Simulation summary

AsNbO4 (space group P-1) by rVV10 => formation energy -2.2 eV per atom
CuCoS2(11-20) surface (space group R-3m), film thickness 14.9 Å by r2SCAN meta-GGA => E_surf 0.8 J/m2